Formula  Symmetry  System  Theory  Result  measured
Pt2PdNiSi4  Pm  +0.75% biaxial strain in the (001) plane  MACE-MPA-0 (machine-learned potential)  E(ε) − E(0) 1.126 meV per atom; mean biaxial stress (tension positive) 1.649 GPa  -
Ni  Fm-3m  +0.75% biaxial strain in the (111) plane  DFT (PBEsol)  cell length a 3.473 Å; crystallographic density Dx 9.305 g/cm³; average distance from each atom to its closest neighbor 2.446 Å; minimum distance from Ni to its nearest neighbors 2.446 Å; longest Ni bond length in the first coordination shell 2.466 Å; perpendicular strain ε⊥ along the (111) normal -0.463 %  unstrained Ni (Fm-3m): density = 8.91 g/cm³ (300 K, bulk); unstrained Ni (cubic, Fm-3m): a = 3.524 Å